second intermediate in the aqueous cleavage of the Si-Si bond of SiH2(OH)-SiH(SiH3)2 (a cluster model of silicon) by HF, 3 further explicit waters, etchant at 1 mol/L, associative path; at this point: with the bond broken and a new group on the center
functional: ωB97M-V/SMD//B3LYP-D4
partial charge on the central Si from IAO population analysis: 1.44 e
leaving Si atom charge (IAO): -0.43 e
Wiberg bond index (WBI) for the new Si-F bond: 0.59

wurtzite gallium nitride, nearest-neighbor V_Ga–B_Ga pair, M_tot = 3 μ_B at q = 0, M_tot = 2 μ_B at q = -1, metastable state at q = -1
functional: HSE06
remark: the spin is unsure; such barriers missed their lab check, and real ones can be far lower
non-radiative hole-capture barrier by Marcus theory, starting from charge state -1: 0.48 eV

free pair of neutral calcium and zirconium atoms, lowest electronic state found, relative to the separated-atom limit
functional: scalar-relativistic CCSD(T)
remark: not checked against measurements; less sure, as one determinant describes the pair poorly
V(r = 2.2 Å): 1.575 eV
V(r = 2.4 Å): 1.084 eV

gaseous bis(bis(trimethylsilyl)amido)germanium (Ge(hmds)2), Ge atom (bonded to 2 N), free molecule
functional: HSE06 ΔSCF on r2SCAN+rVV10 geometries
remark: a 3p hole stands in for the 3d one
binding energy E_b of the germanium 3d5/2 level with respect to the vacuum level on a scale anchored to one measured peak: 35.81 eV
XPS chemical shift of Ge 3d5/2 vs. Ge bonded to 4 H in GeH4(g): -1.04 eV

diamond cubic silicon, Rh_Si center, charge 0, spin 1/2, about C3v symmetry, nucleus: Si with 4 Si at 2.35 to 2.36 Å, 3.79 Å from the atom with the most spin, mean of 3 alike
functional: HSE06
remark: sensitive to the k-mesh
∫(ρ↑ − ρ↓) dV over the atom's Voronoi cell: 0.027 electrons
local s-channel spin population (PAW-sphere projection): 0.003 electrons
N_p↑ − N_p↓ in the atom's PAW sphere: 0.010 electrons
atomic d spin population ρ_d (PAW sphere): 0.001 electrons

vapor-phase conversion of NiCl2 and SiH3 into NiCl and SiH3Cl by an abstraction mechanism
functional: ωB97X-D3(BJ)
internuclear separation of the reacting Ni–Cl bond in the first reactant: 2.07 Å
Mayer bond index for the Ni-Cl bond that reacts in the first reactant: 1.15
atomic charge of Ni in the first reactant from Hirshfeld population analysis: 0.41 e

SiFClI2 → SiFClI + I (gas phase)
functional: PBE0-D3(BJ)//ωB97X-D3(BJ)
remark: not checked against measurements
ΔE_diss(0 K): 3.05 eV

zinc-blende gallium arsenide, C_Ga center
functional: HSE06
remark: this method missed its lab check on levels
emission linewidth at 300 K for hole capture by the 0 charge state: 0.24 eV

Rh(acac)(CO)2 adsorbed on Rh(111) precovered with 3.8 NH per nm², 1.57 nm² cell, acac: acetylacetonate
functional: optB88-vdW//rev-vdW-DF2
remark: the same calculation in rev-vdW-DF2 missed its lab check on clean surfaces
energy of adsorption (negative = exothermic): -2.91 eV
ΔΔE_ads vs. clean surface (positive = weaker binding): 0.36 eV

ordered Hf0.5Zr0.5O2 in Pc, nearest-neighbor H_i–Ga_Hf pair, polar orthorhombic polymorph, Hf/Zr ordered in alternate (001) layers, net charge -2, local symmetry C1
functional: r2SCAN
remark: the structure may be metastable in r2SCAN
H–Zr bond length at the defect: 1.956 Å
total spin magnetic moment: 0 μ_B

cyclo[CH(Si)CHCHCHCH] adsorbed on Ni/Si-terminated NiSi(010) (axes b < a < c)
functional: rev-vdW-DF2
net Bader charge of the adsorbate: -0.91 e
change in work function due to adsorption of one adsorbate per 1.16 nm²: -0.75 eV
highest harmonic wavenumber of the adsorbate: 3092 1/cm

dangling bond on an O atom bonded to one Si, near the interface between SiO2 and Si(001), model 2, 3.8 Å from interface 2 on the amorphous SiO2 side
functional: TASK
remark: one site in one model; shallow levels aren't counted; its depth differs with its charge
charge state of lowest formation energy over the whole Si band gap: -1 e